Simulation summary

[TASK] V_Se with an added O in the near-interface region of amorphous Al2O3 on a WSe2 monolayer, z = 1.6 Å into the WSe2 monolayer, with z = 0 at interface 1 (remark: one site in one model; shallow levels aren't counted): stable charge state across the band gap of monolayer WSe2 = 0.00 e